Relaxed structures from a DFT study of the ligand transfer F* + BCl3 → Cl* + BFCl2, which hands Cl to a top Hf atom (originally bonded to 5 F and 1 O) on amorphous HfO2 with 6.7 F per nm²

They can include metastable forms and reference structures, such as a clean host or a free molecule. Learned potentials proposed many of the starting structures, and made any amorphous part.

A slab (BCl3F8H6Hf28O55), relaxed in r2SCAN+rVV10 with the first 49 atoms held:
101
Lattice="11.0452 0 0 -0.3012 10.8186 0 0 0 27.5" pbc="T T F"
H 3.936 6.808 6
O 4.147 7.473 6.655
H 0.503 1.544 7.021
H 2.618 3.776 7.005
O 1.034 0.885 7.479
O 1.971 3.436 7.627
H 6.892 8.544 7.691
O 1.544 9.102 7.869
O 9.528 8.735 8.066
Hf 3.057 7.979 8.209
H 4.377 10.627 8.22
O 2.018 6.307 8.3
O 4.565 9.685 8.312
O 6.901 8.257 8.61
Hf -0.088 9.996 8.559
O 10.165 4.413 8.75
Hf 2.333 1.742 8.914
O 4.261 1.958 8.916
Hf 1.026 4.792 8.981
H 6.879 6.044 8.958
O 9.872 0.572 9.287
O 6.962 5.309 9.578
O 7.571 2.533 9.751
Hf 8.725 8.243 9.782
O 1.72 0.124 9.932
Hf 5.617 9.168 10.042
O 1.548 3.061 10.13
Hf 8.717 4.309 10.109
O 3.958 7.954 10.117
Hf 5.618 2.347 10.356
O 9.403 6.454 10.389
O 10.53 9.066 10.431
O 5.564 0.263 10.567
Hf 8.797 1.012 10.78
O 7.66 9.826 10.836
O 0.983 5.385 10.872
O 5.046 4.194 10.951
O 6.887 7.56 10.973
O 9.74 2.813 11.215
Hf 6.206 5.764 11.69
O 1.466 8.172 11.661
Hf 0.733 10.249 11.7
Hf -0.152 6.857 11.828
Hf 0.517 3.438 11.92
O 7.726 4.499 11.956
O 4.279 2.079 12.061
O 6.846 1.814 12.203
Hf 3.387 7.977 12.179
O 5.192 9.052 12.168
O 9.972 0.186 12.244
O 0.997 1.506 12.344
O 4.188 6.145 12.365
Hf 5.146 0.305 12.649
O 10.29 5.047 12.607
O 2.791 10.192 12.567
Hf 7.382 8.711 12.748
Hf 4.019 3.963 12.797
O 9.402 8.123 12.807
O 2.037 4.128 13.187
O 6.857 6.838 13.396
O 6.689 10.452 13.542
Hf 7.372 3.173 13.623
O 5.764 4.361 13.654
O 0.435 9.9 13.716
O 0.395 6.865 13.928
Hf 10.756 1.074 13.973
O -0.058 3.154 14.24
O 2.966 8.106 14.231
O 8.795 1.76 14.29
O 4.417 0.197 14.548
O 3.771 2.789 14.537
Hf 10.284 5.136 14.59
O 8.294 4.732 14.755
Hf 10.141 8.605 14.753
Hf 2.227 10.122 14.751
O 7.886 8.677 14.925
O 1.534 1.208 15.015
Hf 1.894 3.333 15.126
Hf 7.872 0.216 15.198
O 6.461 1.821 15.21
Hf 7.492 6.614 15.256
O 9.571 10.517 15.287
O 3.3 5.238 15.41
Hf 1.896 6.875 15.407
O 9.483 6.818 15.615
F 5.474 7.173 15.742
O 0.832 5.04 15.836
Hf 4.564 1.672 15.939
O 0.94 8.627 15.859
F 3.285 0.013 16.61
F 5.183 3.665 16.642
F 5.88 10.271 16.6
Hf 4.616 5.595 16.804
F 2.833 2.686 16.871
F 6.768 5.643 16.941
F 3.17 7.163 17.037
Cl 8.293 0.381 17.852
B 6.189 10.585 17.979
Cl 5.397 1.207 18.474
F 6.071 9.527 18.767
Cl 4.129 5.246 19.072

A slab (ClF7H6Hf28O55), relaxed in r2SCAN+rVV10 with the first 49 atoms held:
97
Lattice="11.0452 0 0 -0.3012 10.8186 0 0 0 27.5" pbc="T T F"
H 3.936 6.808 6
O 4.147 7.473 6.655
H 0.503 1.544 7.021
H 2.618 3.776 7.005
O 1.034 0.885 7.479
O 1.971 3.436 7.627
H 6.892 8.544 7.691
O 1.544 9.102 7.869
O 9.528 8.735 8.066
Hf 3.057 7.979 8.209
H 4.377 10.627 8.22
O 2.018 6.307 8.3
O 4.565 9.685 8.312
O 6.901 8.257 8.61
Hf -0.088 9.996 8.559
O 10.165 4.413 8.75
Hf 2.333 1.742 8.914
O 4.261 1.958 8.916
Hf 1.026 4.792 8.981
H 6.879 6.044 8.958
O 9.872 0.572 9.287
O 6.962 5.309 9.578
O 7.571 2.533 9.751
Hf 8.725 8.243 9.782
O 1.72 0.124 9.932
Hf 5.617 9.168 10.042
O 1.548 3.061 10.13
Hf 8.717 4.309 10.109
O 3.958 7.954 10.117
Hf 5.618 2.347 10.356
O 9.403 6.454 10.389
O 10.53 9.066 10.431
O 5.564 0.263 10.567
Hf 8.797 1.012 10.78
O 7.66 9.826 10.836
O 0.983 5.385 10.872
O 5.046 4.194 10.951
O 6.887 7.56 10.973
O 9.74 2.813 11.215
Hf 6.206 5.764 11.69
O 1.466 8.172 11.661
Hf 0.733 10.249 11.7
Hf -0.152 6.857 11.828
Hf 0.517 3.438 11.92
O 7.726 4.499 11.956
O 4.279 2.079 12.061
O 6.846 1.814 12.203
Hf 3.387 7.977 12.179
O 5.192 9.052 12.168
O 9.945 0.187 12.268
O 0.975 1.497 12.355
O 4.18 6.145 12.361
O 10.298 5.042 12.612
O 2.767 10.194 12.584
Hf 5.16 0.323 12.651
Hf 7.388 8.704 12.745
Hf 4.036 3.959 12.812
O 9.403 8.12 12.822
O 2.05 4.1 13.193
O 6.859 6.835 13.389
O 6.703 10.459 13.516
Hf 7.389 3.179 13.608
O 5.776 4.397 13.651
O 0.409 9.894 13.733
O 0.401 6.856 13.934
Hf 10.732 1.061 14
O 2.973 8.088 14.233
O 8.797 1.778 14.341
O -0.043 3.142 14.254
O 3.794 2.728 14.536
O 4.442 0.119 14.551
Hf 10.302 5.129 14.598
O 8.313 4.734 14.751
Hf 10.121 8.613 14.775
Hf 2.223 10.108 14.758
O 7.853 8.664 14.925
O 1.532 1.175 15.032
O 6.404 1.909 14.978
Hf 1.918 3.296 15.131
Hf 7.782 0.23 15.188
Hf 7.488 6.593 15.245
O 3.326 5.165 15.404
Hf 1.909 6.857 15.406
O 9.509 10.513 15.357
O 9.481 6.818 15.62
O 0.857 5.024 15.839
F 5.469 7.107 15.764
Hf 4.632 1.609 15.914
O 0.954 8.608 15.865
F 3.353 0.017 16.639
F 6.427 0.169 16.724
F 5.221 3.531 16.76
Hf 4.634 5.502 16.802
F 2.879 2.63 16.864
F 6.774 5.556 16.912
F 3.188 7.081 17.038
Cl 4.163 5.227 19.086
